Crystal  Symmetry  System  Functional  net spin moment [μB/atom]
tetragonal RuMgO4  No. 88  -  r2SCAN meta-GGA  0.3
tetragonal Fe4VTi3(110) surface  No. 123  6.1 Å film  DFT (PBEsol)  0.1